Task: estimate the PET-OMAD-S (machine-learned potential) result for rhombohedral As4 Hg1 In4 S1 [R3m].
Answer: shear modulus (Hill average) 23.34 GPa, Young's modulus (Hill average) 61.18 GPa, elastic constant C11 89.80 GPa, elastic constant C12 36.89 GPa, elastic constant C13 32.92 GPa and elastic constant C33 98.82 GPa

Task: estimate the SevenNet-0 (machine-learned potential) result for Ni5B2 [Cmmm].
Answer: shear modulus (Hill average) 56.07 GPa, Young's modulus (Hill average) 153.6 GPa, Poisson's ratio (Hill average) 0.369, longitudinal speed of sound in a polycrystal 5.793 km/s, transverse speed of sound in a polycrystal 2.637 km/s and elastic Debye temperature 421.3 K

Q: What does SevenNet-0 (machine-learned potential) give for Ni3AuN [Pm-3m]?
A: The shear modulus (Hill average) is 43.70 GPa, the Young's modulus (Hill average) is 118.5 GPa, the highest zone-centre vibration of the computed cell is 605.6 cm⁻¹, the Poisson's ratio (Hill average) is 0.356, the longitudinal speed of sound in a polycrystal is 4.131 km/s and the transverse speed of sound in a polycrystal is 1.951 km/s.

Q: What does PET-OMat-S (machine-learned potential) give for hexagonal Pd1 Se2 Zr6 [P-62m]?
A: The shear modulus (Hill average) is 51.00 GPa, the Young's modulus (Hill average) is 132.8 GPa, the elastic constant C11 is 180.6 GPa, the elastic constant C12 is 70.97 GPa, the elastic constant C13 is 88.17 GPa and the elastic constant C33 is 151.6 GPa.

Q: What does SevenNet-0 (machine-learned potential) give for Ba4CuAuSi6 [Fmm2]?
A: The shear modulus (Hill average) is 18.85 GPa, the Young's modulus (Hill average) is 50.28 GPa, the Poisson's ratio (Hill average) is 0.334, the longitudinal speed of sound in a polycrystal is 3.813 km/s, the transverse speed of sound in a polycrystal is 1.904 km/s and the elastic Debye temperature is 214.6 K.

Q: What does MACE-MPA-0 (machine-learned potential) give for triclinic As2 Br1 Cl1 Sr4 [P-1] (P-1 order)?
A: The shear modulus (Hill average) is 16.08 GPa, the Young's modulus (Hill average) is 40.62 GPa, the highest zone-centre vibration of the computed cell is 180.4 cm⁻¹, the energy relative to the P2/m order is -0.274 meV/atom, the Poisson's ratio (Hill average) is 0.263 and the longitudinal speed of sound in a polycrystal is 3.597 km/s.

Task: estimate the EAM (force field) result for Co3PdNi2 [P3m1].
Answer: shear modulus (Hill average) 63.78 GPa, Young's modulus (Hill average) 170.6 GPa, elastic constant C11 277.2 GPa, elastic constant C12 129.4 GPa, elastic constant C13 112.2 GPa and elastic constant C33 308.5 GPa

Task: estimate the PET-OMat-S+D3(BJ) (machine-learned potential) result for triclinic N1 S2 [P-1] (at 4.5 GPa).
Answer: shear modulus (Hill average) 32.50 GPa, Young's modulus (Hill average) 82.17 GPa and Poisson's ratio (Hill average) 0.264

Task: estimate the HISS result for Ga2In2As3Sb [P3m1].
Answer: shear modulus (Hill average) 37.69 GPa, Young's modulus (Hill average) 94.80 GPa, elastic constant C11 118.4 GPa, elastic constant C12 42.73 GPa, elastic constant C13 30.55 GPa and elastic constant C33 142.4 GPa

Task: estimate the PBEsol result for trigonal Ac1 Bi2 Li3 [P-3m1].
Answer: shear modulus (Hill average) 26.77 GPa, Young's modulus (Hill average) 65.16 GPa, elastic constant C11 81.08 GPa, elastic constant C12 13.79 GPa, elastic constant C13 19.24 GPa and elastic constant C33 78.53 GPa

Q: What does MACE-MPA-0 (machine-learned potential) give for orthorhombic C2 Co1 Sc1 [Amm2]?
A: The shear modulus (Hill average) is 102.3 GPa, the Young's modulus (Hill average) is 258.7 GPa, the Poisson's ratio (Hill average) is 0.264, the longitudinal speed of sound in a polycrystal is 7.956 km/s, the transverse speed of sound in a polycrystal is 4.503 km/s and the elastic Debye temperature is 680.3 K.

Q: What does SevenNet-l3i5 (machine-learned potential) give for Mn3Cd11 [C2/m]?
A: The shear modulus (Hill average) is 9.79 GPa, the Young's modulus (Hill average) is 28.07 GPa, the Poisson's ratio (Hill average) is 0.433, the longitudinal speed of sound in a polycrystal is 3.149 km/s, the transverse speed of sound in a polycrystal is 1.080 km/s and the elastic Debye temperature is 135.2 K.

Q: What does MACE-MPA-0 (machine-learned potential) give for monoclinic Bi2 O2 S3 Sr2 [C2/m]?
A: The shear modulus (Hill average) is 15.28 GPa, the Young's modulus (Hill average) is 40.07 GPa, the Poisson's ratio (Hill average) is 0.312, the longitudinal speed of sound in a polycrystal is 3.144 km/s, the transverse speed of sound in a polycrystal is 1.645 km/s and the elastic Debye temperature is 191.1 K.

Q: What does EAM (force field) give for monoclinic Fe1 Ni1 Pd2 [P2/m]?
A: The shear modulus (Hill average) is 50.20 GPa, the Young's modulus (Hill average) is 136.9 GPa, the Poisson's ratio (Hill average) is 0.364, the longitudinal speed of sound in a polycrystal is 4.785 km/s, the transverse speed of sound in a polycrystal is 2.212 km/s and the elastic Debye temperature is 313.5 K.

Task: estimate the MACE-MPA-0 (machine-learned potential) result for tetragonal In5 Ni1 Yb1 [P4/mmm].
Answer: shear modulus (Hill average) 26.84 GPa, Young's modulus (Hill average) 68.95 GPa, elastic constant C11 93.79 GPa, elastic constant C12 36.72 GPa, elastic constant C13 36.06 GPa and elastic constant C33 76.27 GPa

Task: estimate the PET-OMAD-S (machine-learned potential) result for GaBN2 [R3m].
Answer: shear modulus (Hill average) 135.6 GPa, Young's modulus (Hill average) 342.8 GPa, elastic constant C11 382.0 GPa, elastic constant C12 175.4 GPa, elastic constant C13 111.3 GPa and elastic constant C33 644.7 GPa

Task: estimate the MEAM (force field) result for rhombohedral Fe3 Ni5 [R-3m].
Answer: shear modulus (Hill average) 72.32 GPa, Young's modulus (Hill average) 191.6 GPa, elastic constant C11 308.6 GPa, elastic constant C12 135.3 GPa, elastic constant C13 111.9 GPa and elastic constant C33 302.9 GPa

Q: What does PBEsol give for orthorhombic Ag2 Cl3 Li1 [Cmmm] (remark: doubtful: it relaxed to a cell whose proportions differ from the given one's by over 8%)?
A: The shear modulus (Hill average) is 10.73 GPa, the Young's modulus (Hill average) is 30.03 GPa, the highest zone-centre vibration of the computed cell is 218.8 cm⁻¹, the median energy of the optical transitions is 7.492 eV, the energy relative to the I4/mmm order is -0.849 meV/atom and the Poisson's ratio (Hill average) is 0.399.

Task: estimate the MACE-MPA-0 (machine-learned potential) result for monoclinic Ca1 Pd1 Sn1 [P2₁/c].
Answer: shear modulus (Hill average) 18.43 GPa, Young's modulus (Hill average) 49.12 GPa, Poisson's ratio (Hill average) 0.333, longitudinal speed of sound in a polycrystal 3.482 km/s, transverse speed of sound in a polycrystal 1.743 km/s and elastic Debye temperature 201.2 K

Q: What does PET-OMat-S (machine-learned potential) give for cubic Ag1 Pd1 Y2 [Fm-3m]?
A: The shear modulus (Hill average) is 23.31 GPa, the Young's modulus (Hill average) is 63.46 GPa, the elastic constant C11 is 96.95 GPa, the elastic constant C12 is 66.08 GPa, the elastic constant C44 is 30.72 GPa and the Poisson's ratio (Hill average) is 0.361.

Task: estimate the PET-OMat-S (machine-learned potential) result for CaMgAg4Si2S8 [Amm2].
Answer: shear modulus (Hill average) 15.60 GPa, Young's modulus (Hill average) 42.68 GPa, Poisson's ratio (Hill average) 0.368, longitudinal speed of sound in a polycrystal 4.510 km/s, transverse speed of sound in a polycrystal 2.063 km/s and elastic Debye temperature 243.8 K

Task: estimate the PET-OMAD-S (machine-learned potential) result for In2GaBSb4 [I-42m].
Answer: shear modulus (Hill average) 25.52 GPa, Young's modulus (Hill average) 66.08 GPa, elastic constant C11 73.62 GPa, elastic constant C12 41.48 GPa, elastic constant C13 42.80 GPa and elastic constant C33 82.49 GPa

Q: What does PET-OMat-S (machine-learned potential) give for rhombohedral Ba6 N6 O1 Tc2 [R-3]?
A: The shear modulus (Hill average) is 23.68 GPa, the Young's modulus (Hill average) is 59.92 GPa, the elastic constant C11 is 92.31 GPa, the elastic constant C12 is 28.39 GPa, the elastic constant C13 is 22.11 GPa and the elastic constant C33 is 61.63 GPa.

Task: estimate the PET-MAD-S 1.6 (machine-learned potential) result for orthorhombic Be1 Cd3 Se2 Te2 [Pmm2].
Answer: shear modulus (Hill average) 18.71 GPa, Young's modulus (Hill average) 49.58 GPa, Poisson's ratio (Hill average) 0.325, longitudinal speed of sound in a polycrystal 3.614 km/s, transverse speed of sound in a polycrystal 1.841 km/s and elastic Debye temperature 201.0 K

Task: estimate the PET-OMat-S (machine-learned potential) result for NbRu4Al [F-43m].
Answer: shear modulus (Hill average) 50.41 GPa, Young's modulus (Hill average) 141.0 GPa, elastic constant C11 269.0 GPa, elastic constant C12 211.7 GPa, elastic constant C44 73.60 GPa and Poisson's ratio (Hill average) 0.398

Q: What does SevenNet-l3i5 (machine-learned potential) give for MgHg4Se2Te3 [I-4m2]?
A: The shear modulus (Hill average) is 11.97 GPa, the Young's modulus (Hill average) is 32.42 GPa, the elastic constant C11 is 58.86 GPa, the elastic constant C12 is 21.54 GPa, the elastic constant C13 is 32.23 GPa and the elastic constant C33 is 44.29 GPa.

Q: What does PET-OMat-S (machine-learned potential) give for FeVSb2O8F2 [P-1]?
A: The shear modulus (Hill average) is 48.30 GPa, the Young's modulus (Hill average) is 116.7 GPa, the Poisson's ratio (Hill average) is 0.208, the longitudinal speed of sound in a polycrystal is 5.376 km/s, the transverse speed of sound in a polycrystal is 3.263 km/s and the elastic Debye temperature is 450.8 K.

Task: estimate the LDA result for rhombohedral Au1 Ca2 Cl1 O2 [R-3m].
Answer: shear modulus (Hill average) 23.71 GPa, Young's modulus (Hill average) 64.32 GPa, elastic constant C11 112.0 GPa, elastic constant C12 61.87 GPa and elastic constant C13 49.03 GPa

Task: estimate the MACE-MPA-0 (machine-learned potential) result for trigonal Al6 Cu1 Ni1 Pt2 [P3m1].
Answer: shear modulus (Hill average) 71.49 GPa, Young's modulus (Hill average) 184.0 GPa, elastic constant C11 223.3 GPa, elastic constant C12 90.80 GPa, elastic constant C13 98.89 GPa and elastic constant C33 281.3 GPa

Task: estimate the PET-MAD-S 1.6 (machine-learned potential) result for cubic Bi1 In2 Sn1 Zr12 [Fm-3].
Answer: shear modulus (Hill average) 47.13 GPa, Young's modulus (Hill average) 121.0 GPa, elastic constant C11 169.8 GPa, elastic constant C12 55.44 GPa, elastic constant C44 41.41 GPa and Poisson's ratio (Hill average) 0.284

Q: What does PET-MAD-S 1.6 (machine-learned potential) give for monoclinic Cd1 Hg3 Se3 Te3 Zn2 [Cm]?
A: The shear modulus (Hill average) is 16.85 GPa, the Young's modulus (Hill average) is 44.96 GPa, the Poisson's ratio (Hill average) is 0.334, the longitudinal speed of sound in a polycrystal is 3.168 km/s, the transverse speed of sound in a polycrystal is 1.580 km/s and the elastic Debye temperature is 169.8 K.

Task: estimate the PBEsol result for trigonal N1 Sc2 Ti6 [P-3m1].
Answer: shear modulus (Hill average) 48.19 GPa, Young's modulus (Hill average) 125.1 GPa, elastic constant C11 156.9 GPa, elastic constant C12 85.90 GPa, elastic constant C13 61.32 GPa and elastic constant C33 196.2 GPa